{"formula": "non-crystalline In–Ga–Zn oxide with [In]:[Ga]:[Zn] = 4:1:1", "case": "O atom (of those within 4 Å) whose 1s level changes most at an O vacancy (charge 0)", "xc": "LAK with a full core hole on r2SCAN geometries", "remark": "such values missed their lab check; a learned potential made the glass; some sites may ionize in a larger cell; some sites aren't minima in HSE06; some sites include a lasting rearrangement of the glass", "shift of the centroid of the O K-edge absorption (relative to the same atom without the defect, mean over 12 sites) [eV]": -0.09, "shift of the centroid of the O K-edge absorption (relative to the same atom without the defect, lowest of 12 sites) [eV]": -0.35, "shift of the centroid of the O K-edge absorption (relative to the same atom without the defect, highest of 12 sites) [eV]": 0.18, "scatter (1σ) of the shift of the centroid of the O K-edge absorption (over 12 sites) [eV]": 0.19}
{"formula": "non-crystalline In–Ga–Zn oxide with [In]:[Ga]:[Zn] = 1:1:4", "case": "O atom (of those within 4 Å) whose 1s level changes most at an O vacancy (charge +2)", "xc": "r2SCAN with a full core hole", "remark": "such values missed their lab check; a learned potential made the glass; some sites include a lasting rearrangement of the glass", "shift of the centroid of the O K-edge absorption (relative to the same atom without the defect, mean over 16 sites) [eV]": -0.16, "shift of the centroid of the O K-edge absorption (relative to the same atom without the defect, lowest of 16 sites) [eV]": -0.81, "shift of the centroid of the O K-edge absorption (relative to the same atom without the defect, highest of 16 sites) [eV]": 0.20, "scatter (1σ) of the shift of the centroid of the O K-edge absorption (over 16 sites) [eV]": 0.27, "shift of the centroid of the O K-edge absorption (relative to the same atom without the defect, mean over the 4 sites where it's bonded to 1 In, 1 Ga and 1 Zn) [eV]": -0.02, "shift of the centroid of the O K-edge absorption (relative to the same atom without the defect, mean over the 3 sites where it's bonded to 4 Zn) [eV]": -0.10}
{"formula": "a-InZnO (In:Zn = 1:1)", "case": "O atom (of those within 4 Å) whose 1s level changes most at an O vacancy (charge 0)", "xc": "r2SCAN with half a core hole", "remark": "such values missed their lab check; a learned potential made the glass; some sites may ionize in a larger cell; some sites aren't minima in HSE06; some sites include a lasting rearrangement of the glass", "shift of the centroid of the O K-edge absorption (relative to the same atom without the defect, mean over 15 sites) [eV]": -0.16, "shift of the centroid of the O K-edge absorption (relative to the same atom without the defect, lowest of 15 sites) [eV]": -0.47, "shift of the centroid of the O K-edge absorption (relative to the same atom without the defect, highest of 15 sites) [eV]": 0.32, "scatter (1σ) of the shift of the centroid of the O K-edge absorption (over 15 sites) [eV]": 0.22, "shift of the centroid of the O K-edge absorption (relative to the same atom without the defect, mean over the 5 sites where it's bonded to 2 In and 2 Zn) [eV]": -0.23, "shift of the centroid of the O K-edge absorption (relative to the same atom without the defect, mean over the 5 sites where it's bonded to 1 In and 3 Zn) [eV]": -0.18}
{"formula": "amorphous InGaZnO4 quenched at 3 K/ps", "case": "O atom (of those within 4 Å) whose 1s level changes most at an O vacancy (charge 0)", "xc": "r2SCAN with half a core hole", "remark": "such values missed their lab check; a learned potential made the glass; some sites include a lasting rearrangement of the glass", "shift of the centroid of the O K-edge absorption (relative to the same atom without the defect, mean over 16 sites) [eV]": -0.16, "shift of the centroid of the O K-edge absorption (relative to the same atom without the defect, lowest of 16 sites) [eV]": -0.64, "shift of the centroid of the O K-edge absorption (relative to the same atom without the defect, highest of 16 sites) [eV]": 0.33, "scatter (1σ) of the shift of the centroid of the O K-edge absorption (over 16 sites) [eV]": 0.27, "shift of the centroid of the O K-edge absorption (relative to the same atom without the defect, mean over the 3 sites where it's bonded to 2 Ga and 2 Zn) [eV]": -0.36, "shift of the centroid of the O K-edge absorption (relative to the same atom without the defect, mean over the 5 sites where it's bonded to 1 In, 1 Ga and 1 Zn) [eV]": -0.19}
{"formula": "amorphous In-Ga-Zn oxide (In:Ga:Zn = 4:2:3)", "case": "O atom (of those within 4 Å) whose 1s level changes most at an O vacancy (charge 0)", "xc": "r2SCAN with half a core hole", "remark": "such values missed their lab check; a learned potential made the glass; some sites may ionize in a larger cell; some sites include a lasting rearrangement of the glass", "shift of the centroid of the O K-edge absorption (relative to the same atom without the defect, mean over 15 sites) [eV]": -0.12, "shift of the centroid of the O K-edge absorption (relative to the same atom without the defect, lowest of 15 sites) [eV]": -0.40, "shift of the centroid of the O K-edge absorption (relative to the same atom without the defect, highest of 15 sites) [eV]": 0.37, "scatter (1σ) of the shift of the centroid of the O K-edge absorption (over 15 sites) [eV]": 0.22}
{"formula": "a-InGaO (In:Ga = 3:1)", "case": "O atom (of those within 4 Å) whose 1s level changes most at an O vacancy (charge 0)", "xc": "r2SCAN with half a core hole", "remark": "such values missed their lab check; a learned potential made the glass; some sites may ionize in a larger cell; some sites aren't minima in HSE06; some sites include a lasting rearrangement of the glass", "shift of the centroid of the O K-edge absorption (relative to the same atom without the defect, mean over 14 sites) [eV]": -0.09, "shift of the centroid of the O K-edge absorption (relative to the same atom without the defect, lowest of 14 sites) [eV]": -0.43, "shift of the centroid of the O K-edge absorption (relative to the same atom without the defect, highest of 14 sites) [eV]": 0.39, "scatter (1σ) of the shift of the centroid of the O K-edge absorption (over 14 sites) [eV]": 0.22, "shift of the centroid of the O K-edge absorption (relative to the same atom without the defect, mean over the 5 sites where it's bonded to 2 In and 1 Ga) [eV]": -0.02, "shift of the centroid of the O K-edge absorption (relative to the same atom without the defect, mean over the 4 sites where it's bonded to 3 In) [eV]": -0.08}